First-principles data

Mo(110) surface with a 1/2 ML (2×1) oxygen overlayer in threefold sites, surface Mo atom (bonded to O and 10 Mo, and to O of the adsorbate; 1.0 Å below the adsorbate-free surface's top heavy atom) beside intact adsorbed tricarbonyl(1,3-cyclohexadiene)ruthenium, θ = 0.89 nm⁻² | r²SCAN+rVV10 (remark: a bond of the surface opens) | bond length Mo-O: 2.04 Å | shortest bond length Mo-Mo: 2.57 Å | longest bond length Mo-Mo: 3.20 Å | bond length Mo-O (to the adsorbate): 2.16 Å
bare Ag(111), Mo atom (in ClMoO2; bonded to 2 O and Cl, and to Ag of the surface) of the adsorbed product of the step MoO2Cl2 → MoO2Cl* + Cl*, coverage 0.87 per nm² | r²SCAN+rVV10 (remark: the product may have lower forms) | bond length Mo-O: 1.71 Å | bond length Mo-Cl: 2.25 Å | bond length Mo-Ag (to the surface): 2.74 Å | height above the adsorbate-free surface's top heavy atom: 2.4 Å